Simulation summary

LAK predicts that Sn substituting for Se in Ag3NO3Se in R3c (1 in 4) has a net spin moment of the cell of 2.003 μB and a largest spin moment on one atom of 0.252 μB.
HLE17 predicts that a neutral N vacancy in a sheet of CuC3NH4I (40-atom cell) has a net spin moment of the cell of 1 μB and a largest spin moment on one atom of 0.310 μB.
DFT-PBEsol gives a Ge dopant on a Ga site in CuCd2GaS4 in Cm (1 in 4) (remark: doubtful) a net spin moment of the cell of 0.333 μB and a largest spin moment on one atom of 0.054 μB.
DFT-PBEsol gives P substituting for O in SrZnC2O6 in R-3 (1 in 24) a net spin moment of the cell of 1 μB and a largest spin moment on one atom of 0.235 μB.
rev-vdW-DF2 predicts that a neutral V-on-Te antisite (site 5 of 7) in Mo3VSeTe7 in P3m1 (36-atom cell) (remark: doubtful: the moment doesn't fit the electron count, so bands are partly filled on this k-mesh) has a net spin moment of the cell of 1.878 μB and a largest spin moment on one atom of 0.844 μB.
DFT-r2SCAN gives a Ru dopant on an In site in thortveitite-type indium digermanate (1 in 6) a net spin moment of the cell of 1 μB and a largest spin moment on one atom of 0.722 μB.
DFT-PBEsol gives neutral interstitial As in Ga8P3As5 in P2 (32-atom cell) (remark: doubtful: the moment doesn't fit the electron count, so bands are partly filled on this k-mesh) a net spin moment of the cell of 0.778 μB and a largest spin moment on one atom of 0.126 μB.
DFT-r2SCAN gives a neutral Te monovacancy (next to 6 Bi) in Ge2Bi2S2Te3 in R3m (36-atom cell) a net spin moment of the cell of 0.069 μB and a largest spin moment on one atom of 0.024 μB.
DFT-r2SCAN gives an As dopant on an O site (4-fold site) in calcium titanium trioxide (CaTiO3) in Imma (1 in 24) a net spin moment of the cell of 1 μB and a largest spin moment on one atom of 0.375 μB.
DFT-r2SCAN gives Pb substituting for Al (site 4 of 6) in GaAl3As4 in R3m (1 in 18) (remark: doubtful) a net spin moment of the cell of 0.250 μB and a largest spin moment on one atom of 0.027 μB.
r²SCAN+rVV10 gives S substituting for I (2-fold site) in KYIn2I6 in R3 (1 in 18) a net spin moment of the cell of 1 μB and a largest spin moment on one atom of 0.233 μB.
DFT-r2SCAN gives an Al dopant on a Cd site in Rb2CdSbH in P2_1/m (1 in 6) a net spin moment of the cell of 1 μB and a largest spin moment on one atom of 0.048 μB.
optB88-vdW gives a neutral Ta vacancy (next to 1 Ni and 3 Ru) in Ta2RuNiSi2 in R3m (24-atom cell) (remark: doubtful: the moment doesn't fit the electron count, so bands are partly filled on this k-mesh) a net spin moment of the cell of 0.677 μB and a largest spin moment on one atom of 0.111 μB.
r²SCAN+D3(BJ) predicts that neutral Ag on the Cu site (site 2 of 2) in AgCu2BiF8 in I-4 (24-atom cell) has a net spin moment of the cell of 4 μB and a largest spin moment on one atom of 0.761 μB.
DFT-PBEsol predicts that Cl substituting for Se (site 2 of 2) in a sheet of Mo4S5Se2Te (1 in 8) has a net spin moment of the cell of 1 μB and a largest spin moment on one atom of 0.292 μB.
mBEEF gives a Sb dopant on a Si site in tetragonal silicon(IV) sulfide in I-42d (1 in 8) a net spin moment of the cell of 0.997 μB and a largest spin moment on one atom of 0.132 μB.